Task: estimate the PBE+U result for a rutile vanadium dioxide(0 0 1) slab (thickness t = 7.0 Å).
Answer: net magnetic moment 0.3 μB per atom

Task: estimate the DFT-PBEsol result for Ge substituting for Ga in Hf5Ga3 [P63/mcm] (8.33% Ge).
Answer: lattice constant a 7.940 Å, lattice constant c 5.612 Å, mean distance from the doped site to its 11 nearest neighbours 2.935 Å and change in volume per atom -0.294 %